Simulation summary

r2SCAN predicts that the (411) surface of Mg8Ca [I4/mmm, #139] has an electron work function of 3.49 eV. r2SCAN gives the (101) surface of DyRuB2 [Pnma] an electron work function of 2.50 eV. r²SCAN+rVV10 predicts that the (302) surface of SrPdPtAs2 [P21/c] has an electron work function of 3.89 eV. r2SCAN predicts that the (10-10) surface of 4H hexagonal Ag has an electron work function of 4.35 eV. Measurements on Ag (Fm-3m) find a work function of 4.64 eV. r2SCAN predicts that the (11-20) surface of GaNi3Ta2 [P6_3/mmc, #194] has an electron work function of 4.61 eV. PBEsol predicts that the (201) surface of Ga2MgY2 [P4/mbm, #127] has an electron work function of 3.76 eV. r2SCAN gives the (112) surface of GaHf4Si [P4/mcc, #124] an electron work function of 3.59 eV. r2SCAN gives the (110) surface of pyrochlore Ir2Bi2O7 an electron work function of 4.58 eV. r²SCAN+rVV10 gives the (105) surface of Ta2Cr [I4/mmm] an electron work function of 4.26 eV. r2SCAN gives the (101) surface of NiNdO2 [P4/mmm, #123] an electron work function of 3.55 eV. r²SCAN+rVV10 predicts that the (001) surface of Ta3Se [P4/nmm] has an electron work function of 3.87 eV. r²SCAN+rVV10 gives the (116) surface of Zn2HgPd5 [I4/mmm, #139] an electron work function of 4.70 eV. r2SCAN gives the (10-1) surface of InZnAg3 [P2_1/m, #11] an electron work function of 4.23 eV. r2SCAN predicts that the (101) surface of AlPt3Fe2 [P4/mmm, #123] has an electron work function of 4.62 eV. r2SCAN predicts that the (10-13) surface of TiHf2N [P6_3/mmc, #194] has an electron work function of 4.06 eV. r²SCAN+rVV10 predicts that the (10-10) surface of Al7Au3Ho [R-3c, #167] has an electron work function of 4.22 eV. r2SCAN predicts that the (10-14) surface of PbSc2S [R-3m, #166] has an electron work function of 3.65 eV. r2SCAN gives the (170) surface of Zn3Hf2 [Cmcm, #63] an electron work function of 4.23 eV. r²SCAN+rVV10 gives the (100) surface of Zn2Ag4Zr3 [Cccm, #66] an electron work function of 4.79 eV. r2SCAN predicts that the (112) surface of Zn4RhNi3 [Pmmm, #47] (treated as non-magnetic) has an electron work function of 4.77 eV. r2SCAN gives the (131) surface of In3ZrMg2 [Cmmm, #65] an electron work function of 4.07 eV. r2SCAN gives the (102) surface of Cr5SiB2 [I4/mcm] an electron work function of 4.54 eV. r²SCAN+rVV10 gives the (520) surface of PtSrSi [P2_13, #198] an electron work function of 3.59 eV. r²SCAN+rVV10 predicts that the (11-20) surface of Y3Pd2 [R-3] has an electron work function of 3.02 eV. r2SCAN predicts that the (10-1) surface of TiSc5N6 [C2/m, #12] has an electron work function of 2.55 eV. r2SCAN gives the (21-31) surface of Fe3ScSi2 [P6/mmm, #191] an electron work function of 4.06 eV. r²SCAN+rVV10 predicts that the (101) surface of HgMg2 [Pnma, #62] has an electron work function of 3.77 eV. r2SCAN predicts that the (010) surface of VNiTe2 [Pmna, #53] has an electron work function of 4.67 eV. PBEsol predicts that the (001) surface of Ta4N5 [I4/m, #87] has an electron work function of 3.14 eV. r2SCAN predicts that the (2-1-16) surface of Mg8Au6Al [R-3] has an electron work function of 3.92 eV. r2SCAN predicts that the (10-10) surface of C14 Co2Mg has an electron work function of 3.77 eV. r2SCAN gives the (101) surface of Au4Mg2Sr [I4/mmm, #139] an electron work function of 4.18 eV.